Computed values

Crystal	Symmetry	Case	Method	Remark	Isotropic part of the ²⁹Si hyperfine tensor [MHz]	Axial component b of the ²⁹Si hyperfine tensor (A∥ = a + 2b) [MHz]
β-silicon carbide	-	Si_C center, 3C polytype, charge +1, spin 1/2, about Cs symmetry, nucleus: Si with 3 C at 1.85 Å and 1 Si at 2.24 Å, 2.24 Å from the atom with the most spin	r²SCAN on HSE06 geometries	the isotropic part lacks core polarization	-14.0	-19.8
Si2N2O (disilicon dinitride oxide)	Cmc2_1, orthorhombic	vanadium substitutional on Si, charge -2, spin 3/2, about C1 symmetry, nucleus: Si with 1 O at 1.63 Å and 3 N at 1.63 to 1.75 Å, 3.06 Å from the atom with the most spin	DD-PBE0 on HSE06 geometries	the isotropic part lacks core polarization	-8.34	0.47
diamond cubic silicon	Fd-3m, cubic	Te_Si–Ga_Si center, charge 0, spin 1/2, about C3v symmetry, nucleus: Si with 4 Si at 2.35 to 2.36 Å, 3.65 Å from the atom with the most spin, mean of 6 alike	r²SCAN on HSE06 geometries	the cell is far too small for this state; sensitive to the k-mesh; the isotropic part lacks core polarization	-10.4	-0.52
beta-Si3N4	P63/m	Hf on Si's site next to a vacancy of N, charge -2, spin 1/2, on the N site with 3 Si at a mean 1.74 Å, about Cs symmetry, nucleus: Si with 4 N at 1.68 to 1.76 Å, 3.06 Å from the atom with the most spin	hybrid DFT (HSE06)	the isotropic part lacks core polarization	-7.04	-2.76
quartz (silica)	P3_221, trigonal	Li_i–N_O center, charge -1, spin 1/2, about C1 symmetry, nucleus: Si with 4 O at 1.66 to 1.74 Å, with the most spin	hybrid DFT (HSE06)	this charge is never the stable one; the isotropic part lacks core polarization	-969	-38.1
HfSiO4	I41/amd	La on Hf's site next to a vacancy of O, charge -2, spin 1/2, about Cs symmetry, nucleus: Si with 3 O at 1.70 to 1.72 Å, 2.99 Å from the atom with the most spin	PBEsol on HSE06 geometries	the isotropic part lacks core polarization	-90.8	-9.22
zinc-blende SiGe	-	Mn_i center, an ordered alloy, charge 0, spin 3/2, about C3v symmetry, nucleus: Si with 4 Ge at 2.39 to 2.48 Å and 1 Mn at 2.45 Å, 2.45 Å from the atom with the most spin, mean of 3 alike	r²SCAN on HSE06 geometries	the ground state is unsure; the isotropic part lacks core polarization	18.5	1.97
hexagonal lanthanum oxide	P-3m1, trigonal	O_i–Si_La center, charge 0, spin 1/2, about C1 symmetry, nucleus: Si with 4 O at 1.65 to 1.66 Å, part of the defect, 3.07 Å from the atom with the most spin	r²SCAN on HSE06 geometries	this charge is never the stable one; the isotropic part lacks core polarization	17.9	-0.46
HfO2 (hafnium oxide)	Pca2_1, orthorhombic	Zr_Hf–Si_Hf center, charge +1, spin 1/2, about C1 symmetry, nucleus: Si with 6 O at 1.78 to 1.87 Å, part of the defect, 1.78 Å from the atom with the most spin	PBEsol on HSE06 geometries	the electron may be partly the host's own; the isotropic part lacks core polarization	26.4	-0.48
w-aluminum nitride	-	Ti_Al–Si_Al center, charge +1, spin 1/2, about C1 symmetry, nucleus: Si with 4 N at 1.75 to 1.78 Å, part of the defect, 3.19 Å from the atom with the most spin	r²SCAN on HSE06 geometries	the isotropic part lacks core polarization	-26.8	-1.43